Simulation summary

1. AlInGa2O6 (space group P-3m1): SCAN orientationally averaged effective hole mass (harmonic average) 1.899 m0